Computed values

6H-perovskite Ba3TiIr2O9 by r2SCAN -> formation energy -2.38 eV/atom
KTaTe2 in P63/mmc, No. 194 by HSE06 -> calculated least direct gap 1.04 eV, calculated band gap with spin-orbit coupling 0.75 eV
MgHfIr2(111) in Fm-3m, No. 225 by r2SCAN -> surface energy 2.65 J/m2
ErScNi(201) in Pnma, No. 62, NM calculation by r2SCAN -> surface energy 1.34 J/m2
CdZnGaAsS2 in P3m1, No. 156 by r2SCAN -> calculated band gap 1.16 eV
Ca2MoO4 in Pbca, (001) surface by r2SCAN -> work function 1.72 eV
Hf2TaWC4 in P63/mmc, No. 194 by r2SCAN -> bulk modulus 307 GPa
RbNaInAlF6 in F-43m, No. 216 by r2SCAN+rVV10 -> net magnetic moment 0.00 μB/atom
Sb7Te in R3m, No. 160 by r2SCAN+rVV10 -> volume 31.6 Å³/atom
ZrMn6Ge6 in P6/mmm, No. 191 by r2SCAN -> net magnetic moment 0.00 μB/atom
KMnS2 in C2/m, No. 12 by r2SCAN -> formation energy -1.07 eV/atom
CoNi5Al2 in I4/mmm by r2SCAN -> shear modulus 94 GPa, Young's modulus 244 GPa
DyTm3O6 in R3, No. 146 by a fit to the RPA's screening (on r2SCAN's bands) -> inverse range of the screening 1.41 Å⁻¹
Ta4Ni2Pt3 in Cmmm, No. 65 by r2SCAN -> density 17.52 g/cm³, energy above competing phases 20 meV/atom, cohesive energy 7.01 eV/atom, states at Fermi level 0.64 per eV per atom
Cs3Cu3Sb2O8(11-20) in R-3m, No. 166 by r2SCAN -> surface energy 0.34 J/m2
Ta8Nb3Ge3C6As3 in C2/m, No. 12 by r2SCAN -> density 11.36 g/cm³, energy above competing phases 85 meV/atom, cohesive energy 7.00 eV/atom, states at Fermi level 0.33 per eV per atom
Al2Te3 in Cc, (100) surface by r2SCAN (remark: may be polar) -> surface energy 0.40 J/m2
Sr4GeO3 in Cmcm by r2SCAN -> shear modulus 33 GPa, Young's modulus 85 GPa
YTh2GeSi4 in Fdd2, (001) surface by RPBE -> adsorption energy of whole N2 in RPBE -0.11 eV
Ag2CdGeS4 in Pna21, No. 33 by r2SCANh -> volume 23.0 Å³/atom
Li8Zr7N12 in C2/m, No. 12, neutral nitrogen vacancy by r2SCAN -> change of the net moment by a vacancy 0.00 μB
CdInF3 in Pnma, No. 62 by r2SCAN+rVV10 -> formation energy -2.19 eV/atom
Be2Al3As3Te2 in Imm2 by r2SCAN -> shear modulus 44 GPa, Young's modulus 108 GPa
RuIrP2 in P21/m, (011) surface by r2SCAN -> adsorption energy of whole H2 in r2SCAN -0.06 eV